Computed values

Formula, Space group, Method, Remark, Result
AgAlTe2, P-4m2, SG4, -, elastic modulus C13 43.46 GPa; elastic modulus C33 66.40 GPa; elastic modulus C44 19.68 GPa; Poisson's ratio (Voigt–Reuss–Hill average) 0.363; polycrystalline longitudinal sound velocity 3.603 km/s; aggregate shear-wave velocity VS 1.672 km/s
SrPd2Zn, "R-3m, #166", DFT (PBEsol), -, elastic modulus C13 25.66 GPa; elastic modulus C33 84.52 GPa; elastic modulus C44 16.20 GPa; ħω_p (directional average) 5.062 eV; intraband plasma frequency ωp (E ∥ ab) 5.569 eV; c-axis Drude plasma frequency 3.853 eV
HfTiN2S, "I4mm, #107", DFT (PBEsol), -, elastic modulus C13 102.2 GPa; elastic modulus C33 234.0 GPa; elastic modulus C44 4.39 GPa; Poisson's ratio (Voigt–Reuss–Hill average) 0.410
LiInGeF6, P312, DFT (PBEsol), -, elastic modulus C13 20.44 GPa; elastic modulus C33 45.90 GPa; elastic modulus C44 10.45 GPa; Poisson's ratio (Voigt–Reuss–Hill average) 0.333; polycrystalline longitudinal sound velocity 3.489 km/s; aggregate shear-wave velocity VS 1.746 km/s
VRuCo2, "P4/mmm, #123", HSE12s, -, elastic modulus C13 196.6 GPa; elastic modulus C33 421.2 GPa; elastic modulus C44 197.8 GPa; Poisson's ratio (Voigt–Reuss–Hill average) 0.269; polycrystalline longitudinal sound velocity 7.034 km/s; aggregate shear-wave velocity VS 3.954 km/s
TiInSeS, "R3m, #160", DFT (PBEsol), -, elastic modulus C13 24.99 GPa; elastic modulus C33 63.09 GPa; elastic modulus C44 9.87 GPa; Poisson's ratio (Voigt–Reuss–Hill average) 0.336; polycrystalline longitudinal sound velocity 3.612 km/s; aggregate shear-wave velocity VS 1.796 km/s
MgLaCuP2, "P3m1, #156", DFT (PBEsol), -, elastic modulus C13 54.12 GPa; elastic modulus C33 131.5 GPa; elastic modulus C44 41.36 GPa; Poisson's ratio (Voigt–Reuss–Hill average) 0.269; polycrystalline longitudinal sound velocity 5.463 km/s; aggregate shear-wave velocity VS 3.072 km/s
NaLi4NBr2, "R-3m, #166", hybrid DFT (HSE06), -, elastic modulus C13 16.33 GPa; elastic modulus C33 65.10 GPa; elastic modulus C44 22.63 GPa; Poisson's ratio (Voigt–Reuss–Hill average) 0.244; polycrystalline longitudinal sound velocity 4.675 km/s; aggregate shear-wave velocity VS 2.720 km/s
Pd2ZnAl, "P4/mmm, #123", DFT (PBEsol), -, elastic modulus C13 161.7 GPa; elastic modulus C33 172.2 GPa; elastic modulus C44 89.87 GPa; ħω_p (directional average) 7.325 eV; intraband plasma frequency ωp (E ∥ ab) 7.237 eV; c-axis Drude plasma frequency 7.498 eV
InAsO4, "I41/amd, #141", DFT (PBEsol), -, elastic modulus C13 115.6 GPa; elastic modulus C33 350.8 GPa; elastic modulus C44 60.20 GPa; Poisson's ratio (Voigt–Reuss–Hill average) 0.326; polycrystalline longitudinal sound velocity 6.114 km/s; aggregate shear-wave velocity VS 3.109 km/s
YCuMnGe2, "I-4m2, #119", HISS, -, elastic modulus C13 59.68 GPa; elastic modulus C33 158.0 GPa; elastic modulus C44 52.99 GPa; highest spin magnetic moment among all atomic sites 4.215 Bohr magnetons; Poisson's ratio (Voigt–Reuss–Hill average) 0.255; polycrystalline longitudinal sound velocity 4.968 km/s
Zn8Se3Te5, P3m1, DFT (PBEsol), -, elastic modulus C13 30.81 GPa; elastic modulus C33 107.2 GPa; elastic modulus C44 20.41 GPa; Poisson's ratio (Voigt–Reuss–Hill average) 0.302; polycrystalline longitudinal sound velocity 3.937 km/s; aggregate shear-wave velocity VS 2.096 km/s
CsK3Se2, P-4m2, DFT (PBEsol), -, elastic modulus C13 10.21 GPa; elastic modulus C33 27.96 GPa; elastic modulus C44 4.56 GPa; Poisson's ratio (Voigt–Reuss–Hill average) 0.328; polycrystalline longitudinal sound velocity 2.949 km/s; aggregate shear-wave velocity VS 1.493 km/s
Zn2In2O5, "R3m, #160", DFT (PBEsol), -, elastic modulus C13 92.95 GPa; elastic modulus C33 211.7 GPa; elastic modulus C44 44.53 GPa; Poisson's ratio (Voigt–Reuss–Hill average) 0.361; polycrystalline longitudinal sound velocity 5.735 km/s; aggregate shear-wave velocity VS 2.678 km/s
Zn2ScAl3O8, "R-3m, #166", DFT (PBEsol), -, elastic modulus C13 107.7 GPa; elastic modulus C33 375.0 GPa; elastic modulus C44 82.17 GPa; Poisson's ratio (Voigt–Reuss–Hill average) 0.284; polycrystalline longitudinal sound velocity 8.263 km/s; aggregate shear-wave velocity VS 4.539 km/s
CsNaCdSe2, "I-4m2, #119", DFT (PBEsol), -, elastic modulus C13 12.15 GPa; elastic modulus C33 29.90 GPa; elastic modulus C44 8.82 GPa; Poisson's ratio (Voigt–Reuss–Hill average) 0.265; polycrystalline longitudinal sound velocity 2.810 km/s; aggregate shear-wave velocity VS 1.590 km/s
Mg2Cd2SSe3, P3m1, DFT (PBEsol), -, elastic modulus C13 37.77 GPa; elastic modulus C33 78.17 GPa; elastic modulus C44 13.56 GPa; Poisson's ratio (Voigt–Reuss–Hill average) 0.366; polycrystalline longitudinal sound velocity 4.095 km/s; aggregate shear-wave velocity VS 1.884 km/s
TiPdNiAu, "I-4m2, #119", DFT (PBEsol), -, elastic modulus C13 156.0 GPa; elastic modulus C33 296.4 GPa; elastic modulus C44 102.5 GPa; ħω_p (directional average) 4.092 eV; intraband plasma frequency ωp (E ∥ ab) 3.917 eV; c-axis Drude plasma frequency 4.422 eV
Ag2CuZn, "P4mm, #99", DFT (PBEsol), -, elastic modulus C13 121.1 GPa; elastic modulus C33 133.1 GPa; elastic modulus C44 70.41 GPa; ħω_p (directional average) 8.604 eV; intraband plasma frequency ωp (E ∥ ab) 8.795 eV; c-axis Drude plasma frequency 8.207 eV
Ta2Ti2CN3, "P3m1, #156", DFT (PBEsol), -, elastic modulus C13 108.3 GPa; elastic modulus C33 765.2 GPa; elastic modulus C44 104.8 GPa; highest spin magnetic moment among all atomic sites 0.292 Bohr magnetons; Poisson's ratio (Voigt–Reuss–Hill average) 0.264; polycrystalline longitudinal sound velocity 7.089 km/s
WAgPtNi, I-4m2, DFT (PBEsol), -, elastic modulus C13 219.2 GPa; elastic modulus C33 337.9 GPa; elastic modulus C44 116.3 GPa; ħω_p (directional average) 3.712 eV; intraband plasma frequency ωp (E ∥ ab) 4.256 eV; c-axis Drude plasma frequency 2.258 eV
Cs3AuBr2, "I4/mmm, #139", DFT (PBEsol), -, elastic modulus C13 3.27 GPa; elastic modulus C33 28.16 GPa; elastic modulus C44 2.80 GPa; Poisson's ratio (Voigt–Reuss–Hill average) 0.302; polycrystalline longitudinal sound velocity 2.031 km/s; aggregate shear-wave velocity VS 1.081 km/s
SrMn2Bi2, "P-3m1, #164", DFT (PBEsol), not the ground state, elastic modulus C13 28.10 GPa; elastic modulus C33 63.47 GPa; elastic modulus C44 16.01 GPa; highest spin magnetic moment among all atomic sites 4.104 Bohr magnetons; Poisson's ratio (Voigt–Reuss–Hill average) 0.322; polycrystalline longitudinal sound velocity 2.406 km/s
BaRh, "P63/mmc, #194", hybrid DFT (HSE06), -, elastic modulus C13 30.48 GPa; elastic modulus C33 155.9 GPa; elastic modulus C44 8.84 GPa; Poisson's ratio (Voigt–Reuss–Hill average) 0.351; polycrystalline longitudinal sound velocity 3.235 km/s; aggregate shear-wave velocity VS 1.551 km/s